Computed values

Q: What does r²SCAN give for cubic ScAl3N4 (Pm-3m)?
A: The a is 4.188 Å.

Q: What does GGA-PBE give for orthorhombic SnGeO4 (Pmn21)?
A: The a is 3.093 Å, the lattice constant b is 9.343 Å, the c is 4.633 Å, the ρ is 6.335 g/cm3, the average nearest-neighbour interatomic distance is 1.963 Å and the closest atom–atom distance is 1.911 Å.